Computed values

compound	space group	theory	result
CsTl2I5	R3	r2SCAN+rVV10	calculated least direct gap 1.05 eV
Na2Ni3O6	C2/m	r2SCAN+U	calculated least direct gap 1.00 eV
NaInTe2	I4/mcm, no. 140	HSEsol	calculated least direct gap 1.54 eV; calculated band gap with spin-orbit coupling 1.24 eV; density 5.39 g/cm³; energy above competing phases -23 meV/atom
Rb2TcI6	Fm-3m, no. 225	hybrid DFT (HSE06)	calculated least direct gap 1.68 eV
Cs2AgBiI6	P-3m1, no. 164	hybrid DFT (HSE06)	calculated least direct gap 2.72 eV
TlOCl	Pmmn, no. 59	HSE06+D3	calculated least direct gap 2.35 eV; density 6.99 g/cm³
NbTeI3	P2/c, no. 13	hybrid DFT (HSE06)	calculated least direct gap 1.31 eV
ScSI	P3m1	r2SCAN+D4	calculated least direct gap 2.66 eV
LiLu2SbO6	P1	hybrid DFT (HSE06)	calculated least direct gap 5.36 eV; density 7.30 g/cm³; energy above competing phases 33 meV/atom
Sr2PtSe	Fm-3m	hybrid DFT (HSE06)	calculated least direct gap 1.72 eV
TlMoCl4	C2/m, no. 12	r2SCAN+rVV10	calculated least direct gap 2.31 eV
chalcopyrite BeGeAs2	-	r2SCAN+rVV10	calculated least direct gap 1.32 eV
MgZnTe2	Pmc21, no. 26	HSEsol	calculated least direct gap 2.51 eV; density 4.69 g/cm³; energy above competing phases 17 meV/atom
Te4Se5	P1, no. 1	hybrid DFT (HSE06)	calculated least direct gap 0.72 eV
NHS2F6	Imm2	rev-vdW-DF2	calculated least direct gap 4.54 eV
Pb(BF4)F	P4/nmm, no. 129	DFT (r2SCAN)	calculated least direct gap 5.14 eV
NaAlS2	I-4m2, no. 119	r2SCANh	calculated least direct gap 4.20 eV; density 2.34 g/cm³; energy above competing phases 79 meV/atom
Cs2Al2O(PO4)2	P-1, no. 2	hybrid DFT (HSE06)	calculated least direct gap 6.93 eV
(H3O)Br·H2O	P1, no. 1	hybrid DFT (HSE06)	calculated least direct gap 5.27 eV
Mg3SiO4F2 norbergite	-	hybrid DFT (HSE06)	calculated least direct gap 7.19 eV
CmBO3	P21/m, no. 11	hybrid DFT (HSE06)	calculated least direct gap 5.88 eV; density 8.36 g/cm³
Mg3ZnS4	Cmmm	r2SCANh	calculated least direct gap 2.65 eV; density 3.21 g/cm³; energy above competing phases 88 meV/atom
TlSrBr3	Pnma	hybrid DFT (HSE06)	calculated least direct gap 4.63 eV
Rb2TeO3	P-3, no. 147	hybrid DFT (HSE06)	calculated least direct gap 4.95 eV